With DFT-r2SCAN, we obtain for HoMoO4Br in P-1 an electronic dielectric constant of 3.78, an ionic dielectric constant of 6.30, an optical refractive index of 1.94, a Δn of 0.097, a normal-incidence reflectance below the band gap of 0.103 and a clamped-ion polarisability of 14.1 Å³ per formula unit.

With r²SCAN+U and HSE06, we obtain for NaGdCoWO6 in P21 an electronic dielectric constant of 4.35, an ionic dielectric constant of 13.2, an optical refractive index of 2.09, a Δn of 0.064, a normal-incidence reflectance below the band gap of 0.124 and a clamped-ion polarisability of 14.7 Å³ per formula unit.

With DFT-HSE06, we obtain for Cd2Si2AsP3 in C2 an electronic dielectric constant of 9.38, an optical refractive index of 3.06, a Δn of 0.049, a normal-incidence reflectance below the band gap of 0.258 and a clamped-ion polarisability of 30.8 Å³ per formula unit.

With r²SCAN+U and HSE06, we obtain for SrMnF4 in I41/a an electronic dielectric constant of 2.18, an optical refractive index of 1.48, a Δn of 0.003, a normal-incidence reflectance below the band gap of 0.037, a clamped-ion polarisability of 5.93 Å³ per formula unit and a largest ω_LO among the polar modes of 476 1/cm.

With DFT-HSE06, we obtain for RbMgAsO4·6H2O in Pmn21 an electronic dielectric constant of 2.27, an optical refractive index of 1.51, a Δn of 0.002, a normal-incidence reflectance below the band gap of 0.041 and a clamped-ion polarisability of 17.1 Å³ per formula unit.

With DFT-HSE06, we obtain for Ho3GaS6 in Cmc21 an electronic dielectric constant of 5.75, an optical refractive index of 2.40, a Δn of 0.055, a normal-incidence reflectance below the band gap of 0.169 and a clamped-ion polarisability of 32.9 Å³ per formula unit.

Calculations on potassium lead copper nitrite in Fmmm with DFT-HSE06 yield an electronic dielectric constant of 2.90, an optical refractive index of 1.70, a Δn of 0.097, a normal-incidence reflectance below the band gap of 0.068 and a clamped-ion polarisability of 27.9 Å³ per formula unit. When K2PbCu(NO2)6 (Fm-3) is measured, the refractive index is 1.8 (at 589 nm).

Calculations on Ca2ScNbO6 in P21/c with DFT-r2SCAN yield an electronic dielectric constant of 4.53, an ionic dielectric constant of 31.5, an optical refractive index of 2.13, a Δn of 0.021, a normal-incidence reflectance below the band gap of 0.130 and a clamped-ion polarisability of 15.7 Å³ per formula unit.

Calculations on NiMnP2O7 in C2 with DFT-HSE06 yield an electronic dielectric constant of 3.01, an optical refractive index of 1.74, a Δn of 0.022, a normal-incidence reflectance below the band gap of 0.072 and a clamped-ion polarisability of 11.5 Å³ per formula unit.

Calculations on cesium fluorosulfate in P21/c with DFT-HSE06 yield an electronic dielectric constant of 2.14, an optical refractive index of 1.46, a Δn of 0.024, a normal-incidence reflectance below the band gap of 0.035 and a clamped-ion polarisability of 7.40 Å³ per formula unit. Experiment gives CsSO3F (phase not stated) a refractive index of 1.4755 (at 589 nm, in the basal plane).

Calculations on wurtz-stannite Ag2CdSiS4 with DFT-HSE06 yield an electronic dielectric constant of 5.38, an optical refractive index of 2.32, a Δn of 0.074, a normal-incidence reflectance below the band gap of 0.158 and a clamped-ion polarisability of 25.2 Å³ per formula unit.

Calculations on calcium pyrosulfate in P-1 with DFT-HSE06 yield an electronic dielectric constant of 2.06, an optical refractive index of 1.43, a Δn of 0.028, a normal-incidence reflectance below the band gap of 0.032 and a clamped-ion polarisability of 10.5 Å³ per formula unit.

With DFT-HSE06, we obtain for ZnZrNb2O8 in P2 an electronic dielectric constant of 4.74, an optical refractive index of 2.18, a Δn of 0.134, a normal-incidence reflectance below the band gap of 0.137 and a clamped-ion polarisability of 18.5 Å³ per formula unit.

With DFT-HSE06, we obtain for chondrodite Mg5Si2O8F2 an electronic dielectric constant of 2.52, an optical refractive index of 1.59, a Δn of 0.030, a normal-incidence reflectance below the band gap of 0.052 and a clamped-ion polarisability of 14.3 Å³ per formula unit. Experimentally, Mg5Si2O8F2 (P21/c) has a refractive index of 1.604 (chondrodite, at 589 nm, least principal value) and a size of the birefringence of 0.03 (chondrodite).

Calculations on CaMg3O4 in Pmmm with DFT-HSE06 yield an electronic dielectric constant of 3.16, an optical refractive index of 1.78, a Δn of 0.016, a normal-incidence reflectance below the band gap of 0.078 and a clamped-ion polarisability of 8.41 Å³ per formula unit.

With DFT-HSE06, we obtain for PdP2S6 in C2 an electronic dielectric constant of 8.91, an optical refractive index of 2.98, a Δn of 0.953, a normal-incidence reflectance below the band gap of 0.248 and a clamped-ion polarisability of 32.5 Å³ per formula unit.

Calculations on Cu2GaCrO4 in P-3m1 with DFT-HSE06 yield an electronic dielectric constant of 5.20, an optical refractive index of 2.28, a Δn of 0.260, a normal-incidence reflectance below the band gap of 0.152 and a clamped-ion polarisability of 12.1 Å³ per formula unit.

Calculations on Sr2SnSe3F2 in Pnma with DFT-r2SCAN yield an electronic dielectric constant of 4.83, an ionic dielectric constant of 6.84, an optical refractive index of 2.20, a Δn of 0.146, a normal-incidence reflectance below the band gap of 0.140 and a clamped-ion polarisability of 24.6 Å³ per formula unit.

Calculations on Bi4CrS7 in C2/m with DFT-HSE06 yield an electronic dielectric constant of 11.3, an optical refractive index of 3.36, a Δn of 0.670, a normal-incidence reflectance below the band gap of 0.292 and a clamped-ion polarisability of 54.4 Å³ per formula unit.

With DFT-r2SCAN, we obtain for PtSnSe in P213 an electronic dielectric constant of 21.7, an ionic dielectric constant of 7.35, an optical refractive index of 4.66, a Δn of 0.000, a normal-incidence reflectance below the band gap of 0.418 and a clamped-ion polarisability of 13.2 Å³ per formula unit.

Calculations on BaPr2ZnO5 in I4/mcm with DFT-HSE06 yield an electronic dielectric constant of 4.17, an optical refractive index of 2.04, a Δn of 0.023, a normal-incidence reflectance below the band gap of 0.117 and a clamped-ion polarisability of 16.6 Å³ per formula unit.

Calculations on LiInRh4O8 in F-43m with DFT-HSE06 yield an electronic dielectric constant of 5.54, an optical refractive index of 2.35, a Δn of 0.000, a normal-incidence reflectance below the band gap of 0.163 and a clamped-ion polarisability of 23.2 Å³ per formula unit.

Calculations on InGeNbO6 in P42nm with DFT-r2SCAN yield an electronic dielectric constant of 4.85, an ionic dielectric constant of 17.4, an optical refractive index of 2.20, a Δn of 0.089, a normal-incidence reflectance below the band gap of 0.141 and a clamped-ion polarisability of 13.6 Å³ per formula unit.

Calculations on InGa2MoO6 in C2/c with DFT-HSE06 yield an electronic dielectric constant of 3.97, an optical refractive index of 1.99, a Δn of 0.109, a normal-incidence reflectance below the band gap of 0.110 and a clamped-ion polarisability of 14.4 Å³ per formula unit.